r2SCAN+U+rVV10 and HSE06 predicts that CoSb2S2O4F12 in P-1, no. 2 has a low-frequency dielectric constant of 4.2.
r2SCAN and r2SCAN+rVV10 gives monoclinic silicon arsenide in C2/m, no. 12 a low-frequency dielectric constant of 10.1.
r2SCAN+U and HSE06 gives NiGa2GeO6 in C2/c, no. 15 a low-frequency dielectric constant of 9.9.
DFT (r2SCAN) gives palladium(II) oxychloride in I41/amd, no. 141 a low-frequency dielectric constant of 7.5.
r2SCAN+U and HSE06 predicts that K4Fe2O5 in P21/c, no. 14 has a low-frequency dielectric constant of 8.6.
DFT (r2SCAN) gives layered LiRhO2 in R-3m a low-frequency dielectric constant of 21.3.
r2SCAN+U and HSE06 gives BaMnO3 in P63cm a low-frequency dielectric constant of 23.3.
DFT (r2SCAN) predicts that Pr3Si2S8Br in C2/c, no. 15 has a low-frequency dielectric constant of 13.2.
r2SCAN and r2SCAN+rVV10 predicts that Rb2P3 in Fmmm, no. 69 has a low-frequency dielectric constant of 7.0.
r2SCAN and r2SCAN+rVV10 gives Ba4Te3Se in Cmmm, no. 65 a low-frequency dielectric constant of 11.7.
DFT (r2SCAN) gives anti-Ruddlesden–Popper Ca4As2O in I4/mmm, no. 139 a low-frequency dielectric constant of 23.2.
r2SCAN and r2SCAN+rVV10 gives K2CuVS4 in Fddd, no. 70 a low-frequency dielectric constant of 7.6.
r2SCAN and r2SCAN+rVV10 gives Na(H3PO4)(HSO4) in P21, no. 4 a low-frequency dielectric constant of 5.0.
r2SCAN+U and PBEsol+U gives V3S5 in P1, no. 1 a low-frequency dielectric constant of 37.3.
DFT (r2SCAN) gives InGaN2 in I-42d, no. 122 a low-frequency dielectric constant of 12.1.
DFT (r2SCAN) predicts that BaInGaF6 in P3m1, no. 156 has a low-frequency dielectric constant of 25.8.
r2SCAN and r2SCAN+rVV10 predicts that KDyS2 in R-3m has a low-frequency dielectric constant of 11.0.
r2SCAN+U and HSE06 gives spinel zinc manganite a low-frequency dielectric constant of 10.7.
DFT (r2SCAN) gives Zn5SeS4 in P3m1, no. 156 a low-frequency dielectric constant of 8.6.
r2SCAN and HSE06 gives Ag2RuF6 in C2/m, no. 12 (remark: has imaginary modes) a low-frequency dielectric constant of 6.4.
DFT (r2SCAN) gives cesium hexafluorogermanate in Fm-3m, no. 225 a low-frequency dielectric constant of 5.0.
DFT (r2SCAN) gives perovskite strontium hafnium sulfide a low-frequency dielectric constant of 38.2.
DFT (r2SCAN) predicts that Ca4ZnO5 in I4, no. 79 has a low-frequency dielectric constant of 21.8.
DFT (r2SCAN) predicts that Y2SeF4 in R-3m has a low-frequency dielectric constant of 16.2.
DFT (r2SCAN) gives 2H-silver indium oxide in P63/mmc, no. 194 a low-frequency dielectric constant of 8.5.
DFT (r2SCAN) predicts that GaAlN2 in Pmc21, no. 26 has a low-frequency dielectric constant of 9.0.
DFT (r2SCAN) gives Y3BiO6 in R-3, no. 148 a low-frequency dielectric constant of 26.1.
DFT (r2SCAN) predicts that La2Cu2O2SeS in P4mm, no. 99 has a low-frequency dielectric constant of 20.4.
DFT (r2SCAN) gives AgAs3O8 in C2/m, no. 12 a low-frequency dielectric constant of 10.3.
r2SCAN and r2SCAN+rVV10 predicts that tungsten sulfoselenide in P-3m1, no. 164 has a low-frequency dielectric constant of 11.4.
DFT (r2SCAN) predicts that La4Zr3O12 in P1 has a low-frequency dielectric constant of 25.6.
DFT (r2SCAN) predicts that thulium stannate in Fd-3m, no. 227 has a low-frequency dielectric constant of 19.7.